{"compound": "barium chromium sulfide (BaCrS2)", "space_group": "No. 129", "system": "cesium substitutional on barium (Cs_Ba), site fraction 1/8", "method": "HISS", "calculated maximum bandgap in the neighbourhood of the Fermi energy [eV]": 1.608, "calculated energy of the lowest unoccupied state relative to the highest occupied state [eV]": 1.608, "net spin magnetic moment per cell [μ_B]": 1, "largest atomic spin magnetic moment [μ_B]": 3.565}